DFT results

HZO (space group Pc), Y_Zr–Va_O complex, 1Hf+2Zr-coordinated O site (mean 2.11 Å), net spin polarization 1 μB in the 0 charge state and 0 μB in the -1 charge state, -1 state taken in its metastable configuration; HSE06 (remark: the pair isn't bound at some charges; such energies were too low in their lab check); vertical emission energy for radiative electron capture at charge state 0: 0.32 eV; vertical electron photoionization energy of the defect in charge state -1: 2.09 eV
rutile TiO2 (space group P42/mnm), Re on Ti's site, net spin 2 μB at charge +1 and 3 μB at charge 0, in a metastable form at charge +1; r2SCAN (remark: depends on the cell's size; the host also self-traps holes; such energies were too low in their lab check); photon energy of vertical emission on hole capture at charge 0, if radiative: 1.07 eV
4H-silicon carbide, N_C–Va_C complex, C h site and C k site, spin polarization 0 μB at q=+1, 1 μB at q=0, metastable atomic arrangement at q=+1; HISS (remark: such values missed their lab check); vertical emission energy for radiative electron capture at charge state +1: 1.06 eV; vertical electron photoionization energy of the defect in charge state 0: 2.32 eV; photon energy of vertical emission on hole capture at charge 0, if radiative: 1.36 eV; vertical hole photoionization energy of the defect in charge state +1: 2.62 eV
quartz (silica) (space group P3₂21), Bᵢ, total magnetic moment 1 μB for q = +2 and 0 μB for q = +1, metastable configuration at q = +2; HISS (remark: one charge is never the lowest (negative U); such values missed their lab check); vertical emission energy for radiative electron capture at charge state +2: 4.59 eV; vertical hole photoionization energy of the defect in charge state +2: 4.39 eV
hexagonal gallium nitride, Mg_Ga–Va_N complex, M_tot = 0 μ_B at q = +2, M_tot = 1 μ_B at q = +1; HISS (remark: one charge is never the lowest (negative U); such values missed their lab check); vertical emission energy for radiative electron capture at charge state +2: 1.74 eV; vertical electron photoionization energy of the defect in charge state +1: 3.74 eV; photon energy of vertical emission on hole capture at charge +1, if radiative: 0.31 eV; vertical hole photoionization energy of the defect in charge state +2: 2.31 eV
alpha-Al2O3 (space group R-3c), N on O's site next to a vacancy of O, net spin 0 μB at charge +3 and 1 μB at charge +2, in a metastable form at charge +2; HSE06 (remark: it has rearranged away from the named sites; a lower electronic state was found; such energies were too low in their lab check); vertical emission energy for radiative electron capture at charge state +3: 2.27 eV; vertical hole photoionization energy of the defect in charge state +3: 5.84 eV
m-hafnium oxide, C_O–Va_O complex, O sites: CN = 4 to Hf, d_avg = 2.20 Å, and CN = 3 to Hf, d_avg = 2.08 Å, M = 1 μB (q = +3), 0 μB (q = +2), metastable at q = +3; HSE06 (remark: it has rearranged away from the named sites; one charge is never the lowest (negative U); the host also self-traps holes; such energies were too low in their lab check); photon energy of vertical emission on hole capture at charge +2, if radiative: 0.99 eV; vertical hole photoionization energy of the defect in charge state +3: 3.06 eV
zinc-blende GaP (space group F-43m), Cu on Ga's site, net spin 1 μB at charge -1 and 0 μB at charge -2; HSE06 (remark: such energies were too low in their lab check); vertical emission energy for radiative electron capture at charge state -1: 1.31 eV; vertical electron photoionization energy of the defect in charge state -2: 1.58 eV; photon energy of vertical emission on hole capture at charge -2, if radiative: 0.68 eV; vertical hole photoionization energy of the defect in charge state -1: 0.95 eV
beta-Ga2O3 (space group C2/m), Na on Ga's site, on the Ga site with 6 O neighbours at a mean 2.00 Å, net spin 1 μB at charge -1 and 0 μB at charge -2; r2SCAN (remark: such energies were too low in their lab check); vertical emission energy for radiative electron capture at charge state -1: 1.78 eV; vertical electron photoionization energy of the defect in charge state -2: 2.76 eV
monoclinic ZrO2 (space group P21/c), Ag on Zr's site, net spin 1 μB at charge 0 and 0 μB at charge -1; DD-r²SCAN (remark: one charge is never the lowest (negative U); the same atoms are lower as another defect; such values missed their lab check); vertical emission energy for radiative electron capture at charge state 0: 3.02 eV; vertical electron photoionization energy of the defect in charge state -1: 5.82 eV
wurtzite aluminum nitride, Ca_Al–Hᵢ complex, M_tot = 1 μ_B at q = +1, M_tot = 0 μ_B at q = 0; DD-r²SCAN (remark: such values missed their lab check); vertical emission energy for radiative electron capture at charge state +1: 4.71 eV; vertical electron photoionization energy of the defect in charge state 0: 6.46 eV; photon energy of vertical emission on hole capture at charge 0, if radiative: 0.19 eV; vertical hole photoionization energy of the defect in charge state +1: 1.93 eV
ZB gallium arsenide, Moᵢ, M_tot = 1 μ_B at q = +1, M_tot = 0 μ_B at q = 0; HSE06 (remark: such energies were too low in their lab check); vertical emission energy for radiative electron capture at charge state +1: 0.33 eV; vertical electron photoionization energy of the defect in charge state 0: 0.66 eV; photon energy of vertical emission on hole capture at charge 0, if radiative: 0.69 eV; vertical hole photoionization energy of the defect in charge state +1: 1.02 eV
C (space group Fd-3m), Mg on C's site, net spin 1 μB at charge -1 and 0 μB at charge -2; HSE06 (remark: such energies were too low in their lab check); vertical emission energy for radiative electron capture at charge state -1: 2.22 eV; vertical electron photoionization energy of the defect in charge state -2: 2.50 eV; photon energy of vertical emission on hole capture at charge -2, if radiative: 2.79 eV; vertical hole photoionization energy of the defect in charge state -1: 3.07 eV
hexagonal lanthanum oxide, Cr_La, M_tot = 5 μ_B at q = -2, M_tot = 4 μ_B at q = -3; DD-r²SCAN (remark: one charge is never the lowest (negative U); the spin is unsure; it has rearranged away from the named sites; the host also self-traps holes; such values missed their lab check); photon energy of vertical emission on hole capture at charge -3, if radiative: 4.37 eV